crystal & space group & theory & remark & formation energy referenced to the P3m1 phases of FeCo₂Pd₃ and FeCo₂Pt₃ [meV atom⁻¹] \\
\hline
FeCo₂Pd₂Pt & #8 & SevenNet-l3i5 (machine-learned potential) & doubtful: the cell and its end members may not have kept one structure & -19.93 \\